Calculated properties

crystal & space group & case & theory & remark & formation energy [eV] \\
\hline
Pt$_3$SrP & Pm & neutral Sr antisite on the Pt site (12-fold site), 30-atom supercell, referenced to the pure elements & HSE06 & doubtful: it includes the strain energy of another functional's geometry & 0.8 \\